According to r²SCAN+U, RbCrSnO4 [Pm] has an electrons per atom (filled shells, Sn 5p) of 0.9, a band centre from the valence band top (filled shells, Sn 5p) of -4.24 eV, an electrons per atom (filled shells, O 2p) of 5.1 and a band centre from the valence band top (filled shells, O 2p) of -2.75 eV. At the r2SCAN level, 99Ru Mössbauer spectroscopy of Ta2Ru5B2P [#127] shows a mean isomer shift against Ru metal of -0.25 mm/s. According to r2SCAN, Zr6IrGe2 [P-62m] has a permittivity at 633 nm (ε1) of -0.05 and a permittivity at 633 nm (ε2) of 20. According to r2SCAN, AgZn4Ga5 [C2/m] has a states at the Fermi level per eV per atom of its element (Ag 4d) of 0.055, a states at the Fermi level per eV per atom of its element (Zn 3d) of 0.010, a states at the Fermi level per eV per atom of its element (Ga 4s) of 0.093 and a states at the Fermi level per eV per atom of its element (Ga 4p) of 0.31. According to r2SCAN, La6Mg3Zn [P21/m] has a formation energy of -0.1 eV per atom. At the r²SCAN+rVV10 level, NaTlReCl6 [#163] shows an energy above hull of 64 meV/atom, a cohesive energy of 3.42 eV/atom, a density of 4.05 g/cm³ and a formation energy with spin-orbit coupling of -1.238 eV/atom. According to r2SCAN, Sr2CaAu4Ga3 [#115] has a resistivity times mean free path along worst axis of 29.2 ×10⁻¹⁶ Ω m². At the r2SCAN level, YTaC2 [#62] shows a volume of 14 Å³ per atom. At the r2SCAN level, GaNb3(PO4)6 [#146] shows a hydrostatic bulk modulus of 68.3 GPa. According to r2SCAN, Y2NbMnSi2 [#115] has a states at the Fermi level per eV per atom of its element (Y 4d) of 0.51, a states at the Fermi level per eV per atom of its element (Nb 4d) of 0.67, a states at the Fermi level per eV per atom of its element (Mn 3d) of 0.48 and a states at the Fermi level per eV per atom of its element (Si 3p) of 0.17. At the r2SCAN level, Tl2SrMgF6 [#12] shows a field gradient Vzz (Mg) of -0.143 ×10²¹ V/m², a field gradient's asymmetry (Mg) of 0.70, a quadrupole coupling size (Mg) of 0.689 MHz and a highest NQR line (Mg) of 0.192 MHz. According to r2SCAN, ZnTeO4 [#30] has an energy above hull of 23 meV/atom, a cohesive energy of 3.75 eV/atom, a density of 6.44 g/cm³ and a formation energy with spin-orbit coupling of -1.220 eV/atom. At the r²SCAN+rVV10 level, Ca3MgI2Br6 [#12] shows a nearest neighbours (Mg–Br) of 2.64 Å, a nearest neighbours (Ca–Br) of 2.89 Å and a nearest neighbours (Ca–I) of 3.05 Å. At the r²SCAN+rVV10 level, LiCePo2 [#166] shows a formation energy of -1.2 eV per atom. According to r²SCAN+rVV10, BiScS2 [#156] has a mean Bader basin volume (Bi) of 31.6 Å³, a mean Bader basin volume (Sc) of 9.8 Å³ and a mean Bader basin volume (S) of 26.7 Å³. At the r2SCAN level, perovskite LuGaO3 shows an elastic constant (C44) of 93.5 GPa, an elastic constant (C55) of 85.1 GPa and an elastic constant (C66) of 132 GPa. At the r2SCAN level, K3Sr2IrO6 [C2/m] shows a formation energy of -1.9 eV per atom. At the HSE06 level, Y7RuI12 [R-3] shows a sizes of the largest moments within atomic spheres (Ru) of 0.11 μB. According to r2SCAN, Y2Pd4CuSb3 [#115] has a mean Bader basin volume (Y) of 17.1 Å³, a mean Bader basin volume (Pd) of 21.0 Å³, a mean Bader basin volume (Cu) of 15.1 Å³ and a mean Bader basin volume (Sb) of 23.9 Å³. According to r2SCAN, NbMnCo2 [Fm-3m] has a plasma frequency of 3.89 eV, a rms Fermi velocity of 3.88 ×10⁵ m/s, a resistivity times mean free path of 13.8 ×10⁻¹⁶ Ω m² and a spin polarisation of current of 81 %. According to r²SCAN+rVV10, LaCrC [#129] has a field gradient Vzz (La) of -19.1 ×10²¹ V/m², a field gradient's asymmetry (La) of 0.00, a quadrupole coupling size (La) of 95.3 MHz, a highest NQR line (La) of 20.4 MHz, a field gradient Vzz (Cr) of 1.91 ×10²¹ V/m² and a field gradient's asymmetry (Cr) of 0.00. At the r2SCAN level, NbSb [#63] shows a permittivity at 633 nm (ε1) of 6.3 and a permittivity at 633 nm (ε2) of 23. At the r²SCAN+rVV10 level, K2NiSe2 [#71] shows a distance to the next valence band of 0.49 eV. According to r²SCAN+SOC, SrNbSbO6 [#163] has a valence spin splitting of 0.00 meV, a valence spin splitting coefficient α of 0.00 eV Å, a conduction spin splitting of 0.00 meV and a conduction spin splitting coefficient α of 0.00 eV Å.